Computed values

Rb4Al3InBi4H4 in P3m1 was studied in PBEsol0 (remark: doubtful: it includes the strain energy of another functional's geometry), where its ΔE_mix vs. P3m1 RbInBiH and P3m1 RbAlBiH equals 1.414 meV atom⁻¹.